DFT results

Formula & System & Functional & Remark & NQCC C_Q for ¹⁷O [MHz] \\
\hline
reduced-density amorphous InGaZnO4 (ρ = 5.53 g cm⁻³) & O atom (bonded to 3 In and 1 Zn; 3.37 Å from the defect) at interstitial H (charge -1; as H on metal; nearest metals Zn at 1.6 Å, Ga at 2.0 Å, Zn at 3.0 Å, Zn at 3.1 Å and In at 3.2 Å) & HSE06 on r2SCAN geometries & such values missed their lab check; a learned potential made the glass; usually not the lowest form at this charge & -2.10 \\